Calculated properties

Q: What does RPBE//rev-vdW-DF2 give for the reaction Si$_2$H$_6$* → SiH$_3$SiH$_2$* + H* on Si-terminated PtSi(011) (axes b < a < c) precovered with 17.7 Pt per nm² (slab cell with a surface area of 1.58 nm²) (remark: a pose with a barely broken bond is lower; an adsorbed state may be short-lived; no saddle, as the path falls straight to the products; a reactant or product has no intact minimum)?
A: The height of the proposed path's energy maximum above the individually adsorbed products is 1.60 eV.